Calculated properties

r2SCAN run on La5Au2C2 (space group Pbam) finished: electronic density of states at the Fermi level N(E_F) = 0.72 per eV per atom
r2SCAN+U run on xanthiosite (nickel orthoarsenate) (space group P21/c, monoclinic) finished: modulus of rigidity = 69.5 GPa, Young's modulus = 178 GPa, Poisson's ratio ν = 0.28, theoretical density = 5.35 g/cm³, inverse volume compressibility = 134 GPa, universal anisotropy index A^U = 0.04; vs observed: density = 5.2 g/cm³ (xanthiosite)